Calculated properties

trigonal Hg3As2S6 (P-3, no. 147)
functional: r2SCAN+rVV10
bulk elastic modulus: 14 GPa

orthorhombic V2BC (Cmcm, no. 63)
functional: DFT (r2SCAN)
bulk elastic modulus: 282 GPa